Simulation summary

Calculations on Sn2O (P-3m1) with r2SCAN yield a density of electronic states g(E) within roughly 0.2 eV on either side of the Fermi level of 0.361 states/eV per atom and an average electron speed at the Fermi level of 10.43 10⁵ m/s.
With PBEsol, we obtain for ZrW2Si6 (C222) (remark: doubtful: the average over energy may be far from the value at the Fermi level itself, and can even change the other way) a density of electronic states g(E) within roughly 0.2 eV on either side of the Fermi level of 0.277 states/eV per atom.
With HSE06, we obtain for rhombohedral Al2PSb (R-3m) a density of electronic states g(E) within roughly 0.2 eV on either side of the Fermi level of 0.300 states/eV per atom.
With LDA, we obtain for cubic CoPdSi (F-43m) (on the lattice of IrPdSi) a density of electronic states g(E) within roughly 0.2 eV on either side of the Fermi level of 0.738 states/eV per atom, an average electron speed at the Fermi level of 3.765 10⁵ m/s and a max. atomic spin moment ms of 0.000 Bohr magnetons.
With PBEsol, we obtain for orthorhombic VPd (Pmma) (-0.75% uniaxial strain along [100]) a density of electronic states g(E) within roughly 0.2 eV on either side of the Fermi level of 1.207 states/eV per atom, an average electron speed at the Fermi level of 2.745 10⁵ m/s, a total energy per atom referenced to zero strain of 0.621 meV atom⁻¹ and a uniaxial stress σ (positive in tension) of -2.168 GPa.
With PBEsol, we obtain for tetragonal MgAl3 (I4/mmm) (on the lattice of VAl3) a density of electronic states g(E) within roughly 0.2 eV on either side of the Fermi level of 0.343 states/eV per atom and an average electron speed at the Fermi level of 12.71 10⁵ m/s.
With r²SCAN+rVV10, we obtain for tetragonal Fe8Ga (I4/mmm) a density of electronic states g(E) within roughly 0.2 eV on either side of the Fermi level of 0.558 states/eV per atom, a spin polarisation of the electronic states near the Fermi level of -40.04 % and a max. atomic spin moment ms of 2.756 Bohr magnetons.
With LDA (VWN), we obtain for orthorhombic LaAg4Zn (Cmmm) a density of electronic states g(E) within roughly 0.2 eV on either side of the Fermi level of 0.613 states/eV per atom.
Calculations on hexagonal Hf6PtAl2 (P-62m) (-2% biaxial strain in the (11-20) plane) with HSE06 yield a density of electronic states g(E) within roughly 0.2 eV on either side of the Fermi level of 0.549 states/eV per atom, a total energy per atom referenced to zero strain of 11.96 meV atom⁻¹ and a mean in-plane stress σ∥ (positive = tensile) of -4.898 GPa.
Calculations on orthorhombic ScGaB2N4 (Cmmm) with r2SCAN yield a density of electronic states g(E) within roughly 0.2 eV on either side of the Fermi level of 0.159 states/eV per atom.
With LDA, we obtain for hexagonal Ba2LiAuAs2 (P-6m2) (+2% biaxial strain in the (10-10) plane, other dimensions held) a density of electronic states g(E) within roughly 0.2 eV on either side of the Fermi level of 0.028 states/eV per atom.
Calculations on trigonal NbBrCl (P3m1) with rVV10 yield a density of electronic states g(E) within roughly 0.2 eV on either side of the Fermi level of 0.491 states/eV per atom, an average electron speed at the Fermi level of 4.874 10⁵ m/s, a Voigt–Reuss–Hill shear modulus of 15.10 GPa, an E_VRH of 40.46 GPa, an elastic constant C11 of 110.9 GPa and an elastic constant C12 of 49.97 GPa.
With PBEsol, we obtain for tetragonal Nb3Ti4Mo (P4/mmm) a density of electronic states g(E) within roughly 0.2 eV on either side of the Fermi level of 1.828 states/eV per atom.
With HSE06, we obtain for hexagonal LiHf4InC2 (P-6m2) a density of electronic states g(E) within roughly 0.2 eV on either side of the Fermi level of 0.431 states/eV per atom.
Calculations on trigonal GeSiC (P3m1) (-2% uniaxial strain along [0001]) with PBEsol yield a density of electronic states g(E) within roughly 0.2 eV on either side of the Fermi level of 0.195 states/eV per atom and a uniaxial stress σ (positive in tension) of -4.654 GPa.
With PBEsol, we obtain for CaNiCuSi2 (I-4m2) a density of electronic states g(E) within roughly 0.2 eV on either side of the Fermi level of 0.493 states/eV per atom, a Voigt–Reuss–Hill shear modulus of 57.61 GPa, an E_VRH of 147.4 GPa, an elastic constant C11 of 192.5 GPa, an elastic constant C12 of 49.43 GPa and an elastic constant C13 of 83.38 GPa.